{"formula": "Ga2HfY2", "case": "(100) film, thickness: approx. 14 Å, indexing: ordered cell", "xc": "mTASK", "DOS near EF (about ±0.2 eV) [states/eV per atom]": 0.789}
{"formula": "tetragonal Pt3FeY2Ge4", "sg": "P-4m2, no. 115", "case": "neutral Fe-on-Ge antisite defect (site 3 of 3), supercell of 30 atoms", "xc": "DFT (r2SCAN)", "DOS near EF (about ±0.4 eV) [states/eV per atom]": 0.492, "spin polarisation near the Fermi level [%]": -13.50, "total spin magnetic moment of the cell [μ_B]": 10.71, "maximum atom-resolved spin moment [μ_B]": 3.023}
{"formula": "tetragonal BiMgCa", "sg": "I4/mmm, no. 139", "case": "(100) slab, 4.5-Å-thick slab", "xc": "r²SCAN+SOC", "ionization potential (IP) [eV]": 3.45}
{"formula": "chalcopyrite silver aluminum disulfide", "sg": "I-42d, no. 122", "case": "Lu substitutional on Ag, sublattice concentration 1/8", "xc": "DFT (r2SCAN)", "remark": "doubtful: it includes the strain energy of another functional's geometry", "ΔE_sub [eV]": 0.62}